{"compound": "cyclo[C(C(CH)(CH3))CHCHC(CH2)CHCH]* + O* → cyclo[C(C(C)(CH3))CHCHC(CH2)CHCH]* + OH* on Ru(10-11)", "method": "rev-vdW-DF2", "remark": "this method missed its lab check", "energy barrier measured from the isolated adsorbed reactants [eV]": 1.43}
{"compound": "MoO2(CH3)Br* + H* → MoO2Br* + CH4* step on the (111) surface of Mo", "method": "RPBE//rev-vdW-DF2", "energy barrier measured from the isolated adsorbed reactants [eV]": 0.72}
{"compound": "WO(CH3)F3* + H* → WOF3* + CH4* step on the (110) surface of W", "method": "r²SCAN+rVV10//rev-vdW-DF2", "remark": "the same calculation in rev-vdW-DF2 missed its lab check", "energy barrier measured from the isolated adsorbed reactants [eV]": 1.35}
{"compound": "the reaction CH2CHCH2* + O* → CH2CHCH* + OH* on Co(0001)", "method": "RPBE//rev-vdW-DF2", "energy barrier measured from the isolated adsorbed reactants [eV]": 1.15}
{"compound": "RhHF5* + H* → RhF5* + H2* step on the (111) surface of Rh", "method": "r²SCAN+rVV10//rev-vdW-DF2", "remark": "the same calculation in rev-vdW-DF2 missed its lab check; only an estimate, as no saddle converged; the slab's lower magnetic state isn't used", "energy barrier measured from the isolated adsorbed reactants [eV]": 0.65}
{"compound": "reaction SiCl* + H* → HCl* + Si* on Si-terminated NbSi2(10-12)", "method": "RPBE//rev-vdW-DF2", "energy barrier measured from the isolated adsorbed reactants [eV]": 1.84}
{"compound": "the reaction CHCHCHCCHO* + O* → CCHCHCCHO* + OH* on Ir(111)", "method": "RPBE//rev-vdW-DF2", "energy barrier measured from the isolated adsorbed reactants [eV]": 1.47}
{"compound": "reaction Ni(CH2CHCH2)(Cp)* + O* → Ni(cyclo[CCHCHCHCH])(CH2CHCH2)* + OH* on Ni(111)", "method": "rev-vdW-DF2", "remark": "this method missed its lab check; a lower minimum lies just before the saddle", "energy barrier measured from the isolated adsorbed reactants [eV]": 1.06}